DFT results

GGA-PBEsol predicts that V3Pt5 (Cmmm) has a DOS near EF (about ±0.4 eV) of 1.071 states/eV per atom, a shear modulus (VRH average) of 133.8 GPa, a Hill-averaged Young's modulus of 344.4 GPa, a max. Γ phonon freq. (computed cell) of 281.1 cm^-1, an isotropic Poisson ratio (VRH) of 0.287 and a longitudinal wave velocity of the polycrystalline aggregate of 5.197 km s⁻¹.